[CCSD(T)//ωB97X-D3(BJ)] NbI5 + CH3OH → Nb(CH3O)I4 + HI (gas-phase protonolysis) (remark: the same calculation in ωB97M-V missed its lab check on transition metals' reaction enthalpies): enthalpy change of the reaction at 298 K = -45.3 kJ/mol
[ωB97M-V//ωB97X-D3(BJ)] protolytic cleavage of a ligand from Al(CH3)3 by (CH3)3CNH2 yielding Al((CH3)3CNH)(CH3)2 and CH4 in the gas phase: enthalpy change of the reaction at 298 K = -98.3 kJ/mol, ΔG of reaction at 100 °C and 1 bar = -85.4 kJ/mol, ΔG of reaction at 200 °C and 1 bar = -81.8 kJ/mol, ΔG of reaction at 300 °C and 1 bar = -78.1 kJ/mol, ΔG of reaction at 400 °C and 1 bar = -74.3 kJ/mol
[ωB97M-V//PBE0-D3(BJ)] gas-phase reaction Zr(CH3O)(MeCp)2(CH3) → Zr(cyclo[C(CH2)CHCHCHCH])(MeCp)(CH3) + CH3OH (remark: not checked against measurements): reaction enthalpy ΔrH at T = 298 K = 228.4 kJ/mol
[rev-vdW-DF2//PBE0-D3(BJ)] the gas-phase reaction CHCCHCCHCHO → CHCCHCCH + HCO (remark: not checked against measurements): reaction enthalpy ΔrH at T = 298 K = 291.2 kJ/mol
[ωB97M(2)//PBE0-D3(BJ)] the gas-phase reaction Sn(acac)2 + H2O → Sn(OH)(acac) + Hacac, acac: acetylacetonato (remark: not checked against measurements): reaction enthalpy ΔHr at T = 298 K = 42.5 kJ/mol
[CCSD(T)//PBE0-D3(BJ)] the gas-phase reaction MgCp2 + H2O → MgCp(OH) + CpH (remark: not checked against measurements): reaction enthalpy ΔHr at T = 298 K = 35.9 kJ/mol
[PW6B95-D3(BJ)//ωB97X-D3(BJ)] gas-phase metathesis of TiF4 with SiH3N(CH3)2 to form Ti(N(CH3)2)F3 and SiH3F (remark: not checked against measurements): enthalpy change of the reaction at 298 K = -12.6 kJ/mol
[ωB97M(2)//PBE0-D3(BJ)] gas-phase reaction GaCl2(OiPr) → GaCl2(OH) + propene (remark: not checked against measurements): reaction enthalpy ΔHr at T = 298 K = 63.8 kJ/mol
[r2SCAN-D4//PBE0-D3(BJ)] gas-phase reaction Co(CH2CHCH2)(CO)3 → Co(CO)3 + CH2CHCH2 (remark: not checked against measurements): reaction enthalpy ΔrH at T = 298 K = 236.2 kJ/mol
[ωB97M(2)//PBE0-D3(BJ)] gas-phase reaction Ca(NMe2)2 → CaH(NMe2) + MeN=CH2 (remark: not checked against measurements): reaction enthalpy ΔHr at T = 298 K = 157.8 kJ/mol
[r2SCAN-D4//ωB97X-D3(BJ)] oxidative addition reaction Rh(Me-amd)(CO)(g) + SiH4(g) → RhH(Me-amd)(SiH3)(CO)(g), Me-amd: N,N'-dimethylacetamidinate (remark: the same calculation in ωB97M-V missed its lab check on transition metals' reaction enthalpies; the bond is only partly broken in the product): enthalpy change of the reaction at 298 K = -179.7 kJ/mol
[r2SCAN-D4//PBE0-D3(BJ)] gas-phase reaction GaCl2(OiPr) → GaHCl2 + Me2CO (remark: not checked against measurements): reaction enthalpy ΔHr at T = 298 K = 92.2 kJ/mol